compound	symmetry	case	theory	remark	result
zircon-type ZrSiO₄	-	Cr on the Si site	r2SCAN with HSE06 band edges	this method missed its lab check on levels	zero phonon line (electron capture at charge +1) 4.06 eV; relaxation energy (electron capture at charge +1) 0.95 eV; mean phonon energy (electron capture at charge +1) 97 meV; lower bound on the Huang Rhys factor (electron capture at charge +1) 9.8; classical barrier to nonradiative capture (electron capture at charge +1) 2.55 eV; emission width at 300 K (electron capture at charge +1) 0.73 eV
Al₄Sb₃As	P4̄3m, #215	Bi on the Al site, chemically ordered alloy	HSE	-	zero phonon line (electron capture at charge +1) 0.85 eV; relaxation energy (electron capture at charge +1) 0.11 eV; mean phonon energy (electron capture at charge +1) 28 meV; lower bound on the Huang Rhys factor (electron capture at charge +1) 3.8; classical barrier to nonradiative capture (electron capture at charge +1) 1.27 eV; emission peak if radiative (electron capture at charge +1) 0.74 eV
rhombohedral AlLaO₃	R3̄c, #167	Mn on the Al site	r2SCAN with HSE06 band edges	this method missed its lab check on levels	zero phonon line (hole capture at charge 0) 3.12 eV; relaxation energy (hole capture at charge 0) 1.17 eV; mean phonon energy (hole capture at charge 0) 75 meV; lower bound on the Huang Rhys factor (hole capture at charge 0) 15.6; classical barrier to nonradiative capture (hole capture at charge 0) 0.80 eV; emission width at 300 K (hole capture at charge 0) 0.74 eV
Zn4SeS3	P-43m	Cu on Zn's site, an ordered alloy	DD-RSH-CAM	this method missed its lab check on levels	zero phonon line (hole capture at charge -1) 2.11 eV; relaxation energy (hole capture at charge -1) 0.27 eV; mean phonon energy (hole capture at charge -1) 30 meV; lower bound on the Huang Rhys factor (hole capture at charge -1) 8.8; classical barrier to nonradiative capture (hole capture at charge -1) 3.21 eV; emission peak if radiative (hole capture at charge -1) 1.84 eV
Al₂SbAs	P4̄m2, #115	Ta on the Al site, chemically ordered alloy	HSE	-	zero phonon line (electron capture at charge +1) 0.76 eV; relaxation energy (electron capture at charge +1) 0.12 eV; mean phonon energy (electron capture at charge +1) 32 meV; lower bound on the Huang Rhys factor (electron capture at charge +1) 3.7; classical barrier to nonradiative capture (electron capture at charge +1) 0.85 eV; emission peak if radiative (electron capture at charge +1) 0.64 eV
ZrHfO₄	P1̄, #2	Rh on the Zr site, chemically ordered alloy	r2SCAN with HSE06 band edges	-	zero phonon line (electron capture at charge 0) 3.39 eV; relaxation energy (electron capture at charge 0) 0.76 eV; mean phonon energy (electron capture at charge 0) 66 meV; lower bound on the Huang Rhys factor (electron capture at charge 0) 11.5; classical barrier to nonradiative capture (electron capture at charge 0) 2.30 eV; emission width at 300 K (electron capture at charge 0) 0.57 eV
MgZn3Se4	P-43m	Hf on Zn's site, an ordered alloy	DD-RSH-CAM	-	zero phonon line (hole capture at charge +1) 2.18 eV; relaxation energy (hole capture at charge +1) 0.38 eV; mean phonon energy (hole capture at charge +1) 27 meV; lower bound on the Huang Rhys factor (hole capture at charge +1) 14.1; classical barrier to nonradiative capture (hole capture at charge +1) 2.09 eV; emission peak if radiative (hole capture at charge +1) 1.79 eV
wurtzite BeO	P63mc	Bi on Be's site	DD-RSH-CAM	-	zero phonon line (hole capture at charge 0) 7.60 eV; relaxation energy (hole capture at charge 0) 1.53 eV; mean phonon energy (hole capture at charge 0) 89 meV; lower bound on the Huang Rhys factor (hole capture at charge 0) 17.2; classical barrier to nonradiative capture (hole capture at charge 0) 6.04 eV; emission peak if radiative (hole capture at charge 0) 6.07 eV
ferroelectric TaLiO₃	-	Pt on the Li site	r2SCAN with HSE06 band edges	-	zero phonon line (hole capture at charge -1) 3.19 eV; relaxation energy (hole capture at charge -1) 1.07 eV; mean phonon energy (hole capture at charge -1) 50 meV; lower bound on the Huang Rhys factor (hole capture at charge -1) 21.6; classical barrier to nonradiative capture (hole capture at charge -1) 1.04 eV; emission width at 300 K (hole capture at charge -1) 0.63 eV
InAlP2	P-4m2	interstitial Ni	r2SCAN with HSE06 band edges	a lower state may be missing	zero phonon line (electron capture at charge +1) 1.57 eV; relaxation energy (electron capture at charge +1) 0.17 eV; mean phonon energy (electron capture at charge +1) 34 meV; lower bound on the Huang Rhys factor (electron capture at charge +1) 4.9; classical barrier to nonradiative capture (electron capture at charge +1) 2.95 eV; emission width at 300 K (electron capture at charge +1) 0.23 eV
GaAl7N8	Cm	Ir on Al's site, an ordered alloy, on the 4b site with 4 N neighbours at a mean 1.89 Å	DD-RSH-CAM	-	zero phonon line (electron capture at charge +1) 3.38 eV; relaxation energy (electron capture at charge +1) 0.75 eV; mean phonon energy (electron capture at charge +1) 88 meV; lower bound on the Huang Rhys factor (electron capture at charge +1) 8.5; classical barrier to nonradiative capture (electron capture at charge +1) 2.30 eV; emission peak if radiative (electron capture at charge +1) 2.63 eV
alpha-AlF3	R-3c	interstitial K	DD-RSH-CAM	a lower state may be missing; this method missed its lab check on levels	zero phonon line (hole capture at charge 0) 14.64 eV; relaxation energy (hole capture at charge 0) 3.81 eV; mean phonon energy (hole capture at charge 0) 51 meV; lower bound on the Huang Rhys factor (hole capture at charge 0) 74.7; classical barrier to nonradiative capture (hole capture at charge 0) 7.70 eV; emission peak if radiative (hole capture at charge 0) 10.83 eV
YAG (Y3Al5O12)	Ia-3d	Cu on Al's site, on the 16a site with 6 O neighbours at a mean 1.92 Å	HSE	this method missed its lab check on levels	zero phonon line (electron capture at charge 0) 3.81 eV; relaxation energy (electron capture at charge 0) 1.22 eV; mean phonon energy (electron capture at charge 0) 75 meV; lower bound on the Huang Rhys factor (electron capture at charge 0) 16.2; classical barrier to nonradiative capture (electron capture at charge 0) 1.37 eV; emission peak if radiative (electron capture at charge 0) 2.59 eV
rutile MgF2	P42/mnm	vanadium (V, which isn't a vacancy) on Mg's site	r2SCAN with HSE06 band edges	this method missed its lab check on levels	zero phonon line (hole capture at charge 0) 4.96 eV; relaxation energy (hole capture at charge 0) 1.72 eV; mean phonon energy (hole capture at charge 0) 62 meV; lower bound on the Huang Rhys factor (hole capture at charge 0) 27.7; classical barrier to nonradiative capture (hole capture at charge 0) 1.54 eV; emission width at 300 K (hole capture at charge 0) 0.84 eV
CdMg₃Te₄	P4̄3m, #215	Mo interstitial, chemically ordered alloy	r2SCAN+rVV10 with HSE06 band edges	a lower state may be missing	zero phonon line (electron capture at charge +2) 1.83 eV; relaxation energy (electron capture at charge +2) 0.69 eV; emission width at 300 K (electron capture at charge +2) 0.45 eV
Al₃InAs₄	P4̄3m, #215	Rh on the In site, chemically ordered alloy	DD-RSH-CAM	-	zero phonon line (electron capture at charge 0) 1.45 eV; relaxation energy (electron capture at charge 0) 0.25 eV; mean phonon energy (electron capture at charge 0) 27 meV; lower bound on the Huang Rhys factor (electron capture at charge 0) 9.5; classical barrier to nonradiative capture (electron capture at charge 0) 1.40 eV; emission peak if radiative (electron capture at charge 0) 1.19 eV